Q: What does r2SCAN give for a film, in (010) orientation, of Al₃Au₂NiZrSc₂ (t_film ≈ 12 Å, surface ∥ parent {10-10}_hex, Ag replacing the outermost Au)?
A: The DOS near E_F (about ±0.2 eV) is 0.707 states/eV per atom.

Task: estimate the HSE06 result for a (110) slab of ordered PdIn₀.₅Al₀.₅ (P4/mmm) (film thickness 8.6 Å).
Answer: DOS near E_F (about ±0.2 eV) 0.290 states/eV per atom

Q: What does HISS give for a (100) slab of AlPd₂LaMg (P4/nmm) (film thickness 12.8 Å)?
A: The DOS near E_F (about ±0.2 eV) is 0.517 states/eV per atom.

Q: What does PBEsol give for Sc₄C₂SbTe (P6̄m2)?
A: The DOS near E_F (about ±0.2 eV) is 0.319 states/eV per atom, the Voigt–Reuss–Hill shear modulus is 65.09 GPa, the Young's modulus E in the Hill approximation is 162.4 GPa, the elastic stiffness constant C11 is 192.1 GPa, the elastic stiffness constant C12 is 64.01 GPa and the elastic stiffness constant C13 is 64.96 GPa.

Q: What does r2SCAN give for FeMnTa₂ (Fm3̄m)?
A: The DOS near E_F (about ±0.2 eV) is 0.617 states/eV per atom, the average Fermi velocity is 3.425 10⁵ m/s, the spin polarization near E_F is 64.01 % and the maximum spin magnetic moment on a single atom is 1.535 μB.

Task: estimate the PBEsol result for a film, in (101) orientation, of AlCu₄Sc₅ (~13 Å thick ({510} of the parent cubic lattice), outermost Cu replaced by Pd).
Answer: DOS near E_F (about ±0.2 eV) 0.832 states/eV per atom, spin polarization near E_F 2.86 % and maximum spin magnetic moment on a single atom 0.143 μB

Q: What does PBEsol give for a (100) slab of PtNb₄ (C2/m) (film thickness 19.9 Å)?
A: The DOS near E_F (about ±0.2 eV) is 0.972 states/eV per atom.

Task: estimate the HISS result for a (110) slab of PdPt₄Fe (P4/mmm) (film thickness 5.8 Å).
Answer: DOS near E_F (about ±0.2 eV) 0.426 states/eV per atom, spin polarization near E_F -15.11 % and maximum spin magnetic moment on a single atom 3.685 μB

Task: estimate the optB86b-vdW result for FeTaTe₂ (P3m1).
Answer: DOS near E_F (about ±0.2 eV) 0.545 states/eV per atom, average Fermi velocity 1.834 10⁵ m/s, spin polarization near E_F -46.93 % and maximum spin magnetic moment on a single atom 0.816 μB

Q: What does HSE06 give for a (100) slab of Cu₄Ni₄Pd (I4/mmm) (film thickness 7.6 Å)?
A: The DOS near E_F (about ±0.2 eV) is 0.236 states/eV per atom, the spin polarization near E_F is 13.48 % and the maximum spin magnetic moment on a single atom is 0.908 μB.

Q: What does PBEsol give for a (100) slab of InPd₂La₂ (P4/mbm) (film thickness 11.7 Å)?
A: The DOS near E_F (about ±0.2 eV) is 0.710 states/eV per atom.

Q: What does r2SCAN give for a (100) slab of NiV (P4/nmm) (film thickness 8.8 Å)?
A: The DOS near E_F (about ±0.2 eV) is 1.220 states/eV per atom.

Task: estimate the vdW-DF result for a (100) slab of GaRh₂CaGe (P4/nmm) (film thickness 4.1 Å).
Answer: DOS near E_F (about ±0.2 eV) 0.524 states/eV per atom

Q: What does PBEsol give for a (010) slab of Sn₂InAg₃ (Cmcm) (film thickness 4.3 Å)?
A: The DOS near E_F (about ±0.2 eV) is 0.486 states/eV per atom.

Q: What does HSE06 give for La3AuAl3Si2 (P-62m)?
A: The DOS near E_F (about ±0.2 eV) is 0.372 states/eV per atom.

Q: What does PBEsol give for PtSmSi (I4₁md)?
A: The DOS near E_F (about ±0.2 eV) is 3.609 states/eV per atom, the spin polarization near E_F is 85.47 % and the maximum spin magnetic moment on a single atom is 5.507 μB.

Q: What does r2SCAN give for a film, in (101) orientation, of Al₅Ni₂PtCo₂ (around 8 Å in thickness, indices relative to the ordered structure's axes)?
A: The DOS near E_F (about ±0.2 eV) is 0.397 states/eV per atom, the spin polarization near E_F is 15.23 % and the maximum spin magnetic moment on a single atom is 1.784 μB.

Q: What does r2SCAN+rVV10 give for a (010) slab of NiPt₆Co₂ (Fmmm) (film thickness 16.8 Å)?
A: The DOS near E_F (about ±0.2 eV) is 0.785 states/eV per atom, the spin polarization near E_F is -54.18 % and the maximum spin magnetic moment on a single atom is 2.276 μB.

Task: estimate the HSE12s result for the (001) surface of Pd4Ag5 (I4/mmm) (6.0 Å film) (remark: doubtful).
Answer: DOS near E_F (about ±0.2 eV) 0.252 states/eV per atom

Task: estimate the PBEsol result for the (010) surface of IrSn4 (Ccce) (23.0 Å film) (remark: doubtful).
Answer: DOS near E_F (about ±0.2 eV) 0.431 states/eV per atom

Task: estimate the PBEsol result for a (10-10) film of Au5Ag (about 9 Å thick ({11-20} on the underlying hexagonal axes)).
Answer: DOS near E_F (about ±0.2 eV) 0.286 states/eV per atom

Task: estimate the HSE06 result for a (100) film of Mn2Pt5Zn (about 8 Å thick ({110} on the underlying cubic axes)).
Answer: DOS near E_F (about ±0.2 eV) 0.359 states/eV per atom, spin polarization near E_F -22.83 % and maximum spin magnetic moment on a single atom 4.435 μB

Q: What does HSE06 give for the (100) surface of SrRh2Sn2 (I4/mmm) (6.6 Å film)?
A: The DOS near E_F (about ±0.2 eV) is 0.485 states/eV per atom.

Task: estimate the r2SCAN+rVV10 result for a (111) slab of fcc Pd (film thickness 4.5 Å).
Answer: DOS near E_F (about ±0.2 eV) 2.252 states/eV per atom

Q: What does HSE06 give for a (112̄0) slab of MoVTaC₂ (R3m) (film thickness 9.1 Å)?
A: The DOS near E_F (about ±0.2 eV) is 0.411 states/eV per atom.

Q: What does PBEsol give for a (101̄0) slab of IrSc₃O (R3̄c) (film thickness 3.5 Å)?
A: The DOS near E_F (about ±0.2 eV) is 0.796 states/eV per atom.

Task: estimate the r2SCAN+SOC result for a (110) slab of CuY₂Ca (P4/mmm) (film thickness 12.4 Å).
Answer: DOS near E_F (about ±0.2 eV) 0.905 states/eV per atom

Q: What does HSEsol give for the (010) surface of Y3GaSe2 (Immm) (5.7 Å film)?
A: The DOS near E_F (about ±0.2 eV) is 0.270 states/eV per atom.

Q: What does LDA give for a 2D form of Ti₂TaHfSe₈ (Cm) (2 monolayers)?
A: The DOS near E_F (about ±0.2 eV) is 0.417 states/eV per atom.

Q: What does r2SCAN give for the (111) surface of V (Im-3m) (7.7 Å film)?
A: The DOS near E_F (about ±0.2 eV) is 1.449 states/eV per atom.

Q: What does HSE12s give for a (112̄0) slab of Ni₃PtSc₄ (R3̄m) (film thickness 4.5 Å) (remark: doubtful)?
A: The DOS near E_F (about ±0.2 eV) is 0.727 states/eV per atom.

Q: What does BLYP give for a (101̄0) slab of NiMnSe₂ (P3̄m1) (film thickness 6.3 Å) (remark: doubtful)?
A: The DOS near E_F (about ±0.2 eV) is 0.556 states/eV per atom, the spin polarization near E_F is 40.14 % and the maximum spin magnetic moment on a single atom is 4.074 μB.